Calculated properties

formula; space group; system; method; remark; result
B4P3N; Imm2; +2% biaxial strain in the (010) plane; rVV10; -; calculated smallest direct gap 0.714 eV
Pt2AgIn; P4/mmm; -; HSE06 hybrid DFT; -; minimum optical phonon frequency ω_min at the Γ point (imaginary modes negative) 92.72 1/cm
TiAlSi; Cmcm; -; GGA-PBEsol; -; intrinsic resistivity at 300 K 15.3 uOhm cm
Ag1 Al1 Mo2 Ru4; R-3m; uniaxially strained by -2.4% along [0001]; DFT-LDA; -; average DOS within approximately ±0.2 eV of the Fermi level 0.365 states/eV per atom
Al1 Cu2 Ni1; P4/mmm; -; DFT-LDA; -; "single-crystal elastic constant C13 156.1 GPa; single-crystal elastic constant C33 247.7 GPa; single-crystal elastic constant C44 106.1 GPa; Hill-averaged Poisson ratio 0.334"
Al1 As6 In5; P3m1; uniaxially strained by -0.75% along [1-100]; r2SCAN meta-GGA; without LO-TO splitting; maximum zone-center phonon frequency (no LO-TO splitting) 356 1/cm
Al1 B2 N3; I-4m2; external pressure of 3 GPa; r2SCAN meta-GGA; -; "length of lattice vector a 2.703 angstrom; c 11.86 angstrom; ρ_calc 3.473 g/cc; mean nearest-neighbour (NN) spacing 1.643 angstrom; shortest center-to-vertex distance in the N coordination polyhedron 1.607 angstrom; longest center-to-vertex distance in the N coordination polyhedron 1.615 angstrom"
CaGe2Te3; Immm; -; GGA-PBEsol; -; hole conductivity effective mass (directional harmonic mean) 0.093 m_0